PBE0-D3(BJ)/SMD//B3LYP-D4 run on H2O2 oxidation of the Ge–Ge linkage of GeH2(GeH3)-GeH3 (a molecular model of germanium) in water, 6 further explicit waters, etchant at 1 mol/L, one-step oxidation (remark: this method missed its lab check) finished: Gibbs energy of the reactant complex relative to the separated reactants (25 °C) = 23.1 kJ/mol, Gibbs energy of the transition state relative to the separated reactants (2 Ge-O bonds form, Ge-Ge breaks and O-O breaks, 25 °C) = 168.7 kJ/mol, Gibbs energy of the product complex relative to the separated reactants (25 °C) = -308.9 kJ/mol
binary-encounter-Bethe (BEB) theory on G0W0 levels//ωB97X-D3(BJ) run on gaseous SiCl3(OSiH3), name: trichloro(siloxy)silane (remark: not checked against measurements) finished: electron energy at the peak of the ionization cross section = 72 eV
HSE run on monoclinic ZrO2 (P21/c), Mg-Cl pair (Mg_Zr–Cl_O), charge -2, spin 1/2, on the O site with 3 Zr at a mean 2.09 Å, about C1 symmetry, nucleus: Zr with 7 O at 2.04 to 2.30 Å, 5.63 Å from the atom with the most spin (remark: hardly checked against measurements for such a metal; much of the isotropic part may be the PAW potential's error; the isotropic part is numerically unsure by about 3 MHz; the orbital term is left out, and may be large; the isotropic part lacks core polarization) finished: isotropic ⁹¹Zr hyperfine coupling a = -6.29 MHz
PBE0-D3(BJ)/SMD//B3LYP-D4 run on Si-O bond cleavage in Si(OSiH3)2F-OSiH3 by H2O(aq) aided by AcOH, with Si(OSiH3)2F-OSiH3 as a model cluster for SiO2, 3 further explicit waters, etchant at 1 mol/L, an alternative to the lowest path found, associative path (remark: this method missed its lab check) finished: Gibbs energy barrier at 25 °C (largest rise from the reactants or any minimum reached first) = 61.2 kJ/mol